First-principles data

1. LaYRhAg (F-43m): r²SCAN average volume per atom 23.5 Å³ per atom
2. Ca<sub>2</sub>Ni<sub>4</sub>ZnP<sub>3</sub> (P-4m2, tetragonal): r²SCAN average volume per atom 14.5 Å³ per atom
3. La7Co2Zn2 (Cmmm): r²SCAN average volume per atom 29.0 Å³ per atom
4. Zr<sub>3</sub>Cr<sub>2</sub>Mn<sub>7</sub> (R-3m, rhombohedral): r²SCAN average volume per atom 16.1 Å³ per atom
5. Mg<sub>14</sub>ZnSn (P-6m2, hexagonal): r²SCAN average volume per atom 21.9 Å³ per atom
6. Tl2HgSn3Cl8 (R3m): r2SCAN+rVV10 average volume per atom 34.7 Å³ per atom
7. CaSn(OH)<sub>2</sub>Br<sub>2</sub> (P3m1, trigonal): r²SCAN average volume per atom 18.3 Å³ per atom
8. Sr<sub>5</sub>Pd<sub>4</sub> (C2/m, monoclinic): r²SCAN average volume per atom 30.1 Å³ per atom